Computed values

Crystal	Symmetry	Case	Functional	Formation energy E$_{f}$ [eV]
orthorhombic scandium platinum carbide (Sc$_{3}$PtC)	Imma, orthorhombic	neutral vacancy on the scandium sublattice (15-fold site), 30-atom supercell, referenced to the pure elements	DFT (r2SCAN)	3.47